First-principles data

r2SCAN+rVV10 with HSE06 band edges predicts that a Tl2O(0001)/BaMg2As2(0001) heterostructure has a ΔE_v (Tl2O relative to BaMg2As2) of -0.766 eV and a ΔE_c (Tl2O relative to BaMg2As2) of -1.38 eV.
HSE06 + spin-orbit coupling gives an InxGa1−xAs (x = 0.75)/InxAl1−xAs (x = 0.0625) heterostructure, pseudomorphic on InP(001) a ΔE_c (In0.0625Al0.9375As relative to In0.75Ga0.25As) of 0.793 eV, a ΔE_v (In0.75Ga0.25As relative to In0.0625Al0.9375As) of 0.418 eV, a calculated bandgap of In0.75Ga0.25As of 0.448 eV and a calculated bandgap of In0.0625Al0.9375As of 1.66 eV.
r2SCAN+rVV10 gives SrO(100)/cubic C(100) a work of separation of 0.590 J m-2, a smallest cross-interface atomic separation of 2.98 Å and an interface dipole Δ of -1.10 eV.
r2SCAN+rVV10 predicts that BaF2(111)/hexagonal CdS(0001)A, fit 2 has a work of separation of 0.604 J m-2, a smallest cross-interface atomic separation of 2.37 Å and an interface dipole Δ of -0.810 eV.
HSE06 + spin-orbit coupling predicts that an In0.5Al0.0625Ga0.4375As/Al0.3125Ga0.6875As0.75Sb0.25 heterostructure, pseudomorphic on InP(001) has a ΔE_c (Al0.3125Ga0.6875As0.75Sb0.25 relative to In0.5Al0.0625Ga0.4375As) of 0.503 eV, a ΔE_v (In0.5Al0.0625Ga0.4375As relative to Al0.3125Ga0.6875As0.75Sb0.25) of -0.195 eV, a calculated bandgap of In0.5Al0.0625Ga0.4375As of 0.742 eV and a calculated bandgap of Al0.3125Ga0.6875As0.75Sb0.25 of 1.05 eV.
r2SCAN meta-GGA gives a NiAl contact to CdSe(10-10) an areal energy density of the interface of 1.27 J m-2.
r2SCAN+rVV10 with HSE06 band edges predicts that a ZnTe(110)/CuGaTe2(110) heterostructure has a ΔE_v (ZnTe relative to CuGaTe2) of -0.408 eV and a ΔE_c (ZnTe relative to CuGaTe2) of 0.427 eV.
r2SCAN+rVV10 gives NaCl(110)/Ag3PS4(100) a work of separation of 0.341 J m-2, a smallest cross-interface atomic separation of 2.51 Å and an interface dipole Δ of -0.335 eV.
r2SCAN+rVV10 predicts that Sc2C(0001)/hexagonal GaN(11-20), fit 2 (remark: this method failed a lab check: work of separation) has a work of separation of 3.10 J m-2.
r2SCAN+rVV10 predicts that Pt3Ge(112)/YFeO3(001) (remark: this method failed a lab check: work of separation) has a work of separation of 1.63 J m-2.
r2SCAN+rVV10 with HSE06 band edges gives Fm-3m BaO(100) on I4/mcm SrS2(112), fit 3 a ΔE_v (BaO relative to SrS2) of -1.59 eV and a ΔE_c (BaO relative to SrS2) of -0.735 eV.
r2SCAN+rVV10 with HSE06 band edges gives a SiO2(101) [P41212]/Ta2O5(100) heterostructure a ΔE_v (SiO2 relative to Ta2O5) of -0.495 eV and a ΔE_c (SiO2 relative to Ta2O5) of 2.37 eV. In experiments on the interface of SiO2 with Ta2O5, the conduction band offset is 3.1 eV (in size, film).